Simulation summary

With optB86b-vdW on r2SCAN geometries, we obtain for La on Os's site in OsAl (space group Pm-3m) (remark: not checked against measurements) a La impurity formation energy, referenced to bulk La and bulk Os of 2.75 eV. Calculations on Cl bound to the Mo vacancy in MoSi2 (space group I4/mmm, No. 139) (chlorine absorbed from gaseous Cl2 at a site bordered by 5 Si, counting the cost of creating the vacancy by moving one Mo to its elemental phase) with r2SCAN+rVV10 on rescaled r2SCAN geometries (remark: not checked against measurements; vacancy energies converge slowly with the cell's size in this crystal) yield an E_sol (no ZPE) of 6.29 eV and a ZPE-corrected solution energy (ZPE from r2SCAN) of 6.33 eV. Calculations on a Pd_N center in HfN (space group Fm-3m, No. 225) (chemical potentials bounded by the elemental phases or spontaneous vacancy formation, competing compounds not considered) with r2SCAN meta-GGA (remark: not checked against measurements) yield a dissolution energy of Pd from bulk Pd (Hf-rich) of 3.22 eV and a dissolution energy of Pd from bulk Pd (N-rich) of 4.11 eV. With r2SCAN meta-GGA, we obtain for a Cr_i center in Nb2N (space group P-31m, No. 162) (remark: not checked against measurements; it pushes an atom of N off its site) a dissolution energy of Cr, referenced to bulk Cr of 5.46 eV. With RPBE on rescaled r2SCAN geometries, we obtain for a Cl_i center in TaB2 (space group P6/mmm, No. 191) (ground-state site, Cl–B coordination number 1, chlorine uptake from HCl with H2 evolution) (remark: not checked against measurements; the real crystal is probably full of vacancies, unlike this ideal one; the small cell strains the interstitial, raising its energy) an E_sol (no ZPE) of 11.97 eV and a ZPE-corrected solution energy (ZPE from r2SCAN) of 12.01 eV. Calculations on amorphous Pd80Si20 with one added Re atom (largest interstitial voids as initial sites, relaxed, arithmetic mean over sites) with r2SCAN meta-GGA (remark: not checked against measurements; a learned potential made the glass) yield a heat of solution relative to bulk Re of 2.19 eV and an insertion energy at the transition state of the easiest hop, with respect to bulk Re of 3.16 eV. Calculations on Zn on B's site in HfB2 (space group P6/mmm) (rich limits set by the pure elements or spontaneous vacancies, ignoring other compounds) with PBEsol on r2SCAN geometries (remark: not checked against measurements; may not be converged with the cell's size) yield a dissolution energy of Zn from bulk Zn (Hf-rich) of 1.51 eV and a dissolution energy of Zn from bulk Zn (B-rich) of 3.13 eV. Calculations on Au on N's site in MoN (space group Pnma) (rich limits set by the pure elements or spontaneous vacancies, ignoring other compounds) with PBEsol on r2SCAN geometries (remark: not checked against measurements; the perfect host can distort, which makes this less sure) yield a dissolution energy of Au from bulk Au (Mo-rich) of 5.96 eV and a dissolution energy of Au from bulk Au (N-rich) of 7.03 eV. With optB86b-vdW on r2SCAN geometries, we obtain for Ga on Mo's site in Mo3Al (space group Pm-3n) (remark: not checked against measurements) a Ga impurity formation energy, referenced to bulk Ga and bulk Mo of 1.32 eV. Calculations on a C_i center in Ta5N6 (space group P63/mcm, No. 193) (kick-out geometry (lowest energy), C in the N site with the ejected N nearby, 1 N neighbours of C, host N moved off lattice positions, C source CH4, by-product H2) with RPBE on rescaled r2SCAN geometries (remark: not checked against measurements; the real crystal is probably full of vacancies, unlike this ideal one) yield an E_sol (no ZPE) of 5.09 eV and a ZPE-corrected solution energy (ZPE from r2SCAN) of 4.58 eV. With optB86b-vdW on r2SCAN geometries, we obtain for Zr on Ta's site in Ta2N (space group P-31m) (rich limits set by the pure elements or spontaneous vacancies, ignoring other compounds) (remark: not checked against measurements) a dissolution energy of Zr from bulk Zr (Ta-rich) of -0.63 eV and a dissolution energy of Zr from bulk Zr (N-rich) of -2.17 eV. Calculations on a Cu_Al center in AuAl2 (space group Fm-3m, No. 225) with PBEsol on r2SCAN geometries (remark: not checked against measurements) yield a Cu impurity formation energy, referenced to bulk Cu and bulk Al of 1.00 eV. With r2SCAN meta-GGA, we obtain for Pd on Nb's site in Nb (space group Im-3m) (remark: not checked against measurements) a dissolution energy of Pd, referenced to bulk Pd of -0.87 eV. With RPBE on r2SCAN geometries, we obtain for a Zr_Nb center in Nb4N3 (space group I4/mmm, No. 139) (most stable of the symmetry-inequivalent sites) (remark: not checked against measurements) a Zr impurity formation energy, referenced to bulk Zr and bulk Nb of -1.05 eV. Calculations on an Al_Si center in RuSi (space group Pm-3m, No. 221) with RPBE on r2SCAN geometries (remark: not checked against measurements) yield an Al impurity formation energy, referenced to bulk Al and bulk Si of -0.63 eV. With PBEsol on rescaled r2SCAN geometries, we obtain for F bound to the Ta vacancy in Ta4N5 (space group I4/m, No. 87) (relative to the vacancy-free host, F adjacent to 2 Ta and 3 N, HF as F source and H2 as by-product, pure Ta as reservoir for the removed Ta) (remark: not checked against measurements) an E_sol (no ZPE) of 5.26 eV and a ZPE-corrected solution energy (ZPE from r2SCAN) of 5.22 eV. Calculations on a Pd_Si center in Ni3Si (space group Pm-3m, No. 221) (chemical potentials bounded by the elemental phases or spontaneous vacancy formation, competing compounds not considered) with optB86b-vdW on r2SCAN geometries (remark: not checked against measurements) yield a dissolution energy of Pd from bulk Pd (Ni-rich) of 1.05 eV and a dissolution energy of Pd from bulk Pd (Si-rich) of 2.85 eV. Calculations on a Sn_Ta center in TaN (space group P-62m, No. 189) (most stable of the symmetry-inequivalent sites, chemical-potential limits from the pure elements or the onset of spontaneous vacancies, other compounds neglected) with PBEsol on r2SCAN geometries (remark: not checked against measurements; may not be converged with the cell's size) yield a dissolution energy of Sn from bulk Sn (Ta-rich) of 3.91 eV and a dissolution energy of Sn from bulk Sn (N-rich) of 1.22 eV. Calculations on Re on Ti's site in TiAlN2 (space group I41/amd) (an ordered alloy) with RPBE on r2SCAN geometries (remark: not checked against measurements) yield a Re impurity formation energy, referenced to bulk Re and bulk Ti of 3.94 eV. Calculations on a Cu_i center in TiSi (space group Pnma, No. 62) with PBEsol on r2SCAN geometries (remark: not checked against measurements) yield a dissolution energy of Cu, referenced to bulk Cu of 2.53 eV. With RPBE on r2SCAN geometries, we obtain for interstitial Be in NiSi (space group Pnma) (remark: not checked against measurements) a dissolution energy of Be, referenced to bulk Be of 0.96 eV. Calculations on B bound to the Si vacancy in VSi2 (space group P6222, No. 180) (relative to the vacancy-free host, B adjacent to 5 Si and 5 V, B2H6 as B source and H2 as by-product, pure Si as reservoir for the removed Si) with PBEsol on rescaled r2SCAN geometries (remark: not checked against measurements) yield an E_sol (no ZPE) of 1.48 eV and a ZPE-corrected solution energy (ZPE from r2SCAN) of 1.10 eV. With HSE06 on r2SCAN geometries, we obtain for an extra Co atom in phosphosilicate glass with one P to eight Si (charge +3, Fermi level at the gap centre, ⟨lowest-energy site⟩ averaged over the simulation cells) (remark: not checked against measurements; the glass is a bond-switching model; charge or spin leaves the guest in some cells; an electronic state is unsure) a dissolution energy with respect to a free Co atom of 2.67 eV. Calculations on amorphous MoN with one added Pt atom (largest interstitial voids as initial sites, relaxed, arithmetic mean over sites) with r2SCAN meta-GGA (remark: not checked against measurements; a learned potential made the glass; an estimate, as the glass settled further at some sites) yield a heat of solution relative to bulk Pt of 0.70 eV. With r2SCAN+rVV10 on r2SCAN geometries, we obtain for interstitial Ta in a-SiN:H with 20 at.% H (charge +2, Fermi level at the gap centre, ⟨lowest-energy site⟩ averaged over the simulation cells) (remark: not checked against measurements; the glass is a bond-switching model; the glass settled further in some cells) a heat of solution relative to bulk Ta of 3.11 eV and a dissolution energy with respect to a free Ta atom of -5.19 eV. With optB86b-vdW on r2SCAN geometries, we obtain for substitutional Au on the N site in V2N (space group P-31m) (most stable of the symmetry-inequivalent sites, chemical-potential limits from the pure elements or the onset of spontaneous vacancies, other compounds neglected) (remark: not checked against measurements) a dissolution energy of Au from bulk Au (V-rich) of 4.74 eV and a dissolution energy of Au from bulk Au (N-rich) of 8.02 eV. Calculations on a Ca_Al center in RhAl (space group Pm-3m, No. 221) with RPBE on r2SCAN geometries (remark: not checked against measurements) yield a Ca impurity formation energy, referenced to bulk Ca and bulk Al of 2.09 eV. With optB86b-vdW on r2SCAN geometries, we obtain for a Ga_Al center in PtAl2 (space group Fm-3m, No. 225) (chemical potentials bounded by the elemental phases or spontaneous vacancy formation, competing compounds not considered) (remark: not checked against measurements) a dissolution energy of Ga from bulk Ga (Pt-rich) of -0.85 eV and a dissolution energy of Ga from bulk Ga (Al-rich) of 0.48 eV. With optB86b-vdW on r2SCAN geometries, we obtain for a Rh_Hf center in HfC (space group Fm-3m, No. 225) (chemical potentials bounded by the elemental phases or spontaneous vacancy formation, competing compounds not considered) (remark: not checked against measurements) a dissolution energy of Rh from bulk Rh (Hf-rich) of 3.77 eV and a dissolution energy of Rh from bulk Rh (C-rich) of 2.35 eV. Calculations on amorphous HfSiO4 with one added Ti atom (charge +1, Fermi level at the gap centre, ⟨lowest-energy site⟩ averaged over the simulation cells) with HSE06 on r2SCAN geometries (remark: not checked against measurements; a learned potential made the glass; charge or spin leaves the guest in some cells) yield a dissolution energy with respect to a free Ti atom of -4.97 eV. Calculations on an extra Y atom in organosilicate glass (SiCOH) with one methyl group to three Si (charge +2, Fermi level at mid-gap, mean over cells' lowest sites) with PBEsol on r2SCAN geometries (remark: not checked against measurements; the glass is a bond-switching model) yield a heat of solution relative to bulk Y of 0.71 eV and a dissolution energy with respect to a free Y atom of -3.90 eV. Calculations on a Pt_Si center in NiSi2 (space group Fm-3m, No. 225) (chemical potentials bounded by the elemental phases or spontaneous vacancy formation, competing compounds not considered) with r2SCAN meta-GGA (remark: not checked against measurements; may not be converged with the cell's size) yield a dissolution energy of Pt from bulk Pt (Ni-rich) of -1.53 eV and a dissolution energy of Pt from bulk Pt (Si-rich) of -1.37 eV.